Simulation summary

MgCdZn₂Se₄(010) surface in Cm, 4.1 Å thick
functional: r2SCAN+D3(BJ)-ATM
remark: doubtful: it includes the strain energy of another functional's geometry
E_surf: 0.44 J/m2

Hg3AsS4Cl in P63mc, O substituting for Cl, 1 in 4
functional: rSCAN
total magnetization of the cell: 1 μB
maximum spin magnetic moment on a single atom: 0.149 μB

Pt₅In, (010)-cut slab, around 8 Å thick, {110} surface in the parent cubic setting, substitutional Au on the outermost Pt sites
functional: PBEsol
average nearest-neighbor distance ⟨d_NN⟩: 2.793 Å
vertical height h between the lowest and highest atoms: 7.202 Å
nearest-neighbour distance from a substitution site to the rest of the slab: 2.804 Å

Zr₄CuSe₄S₄(001) surface in F4̄3m, 5.2 Å thick
functional: HSEsol
remark: doubtful
WF: 4.07 eV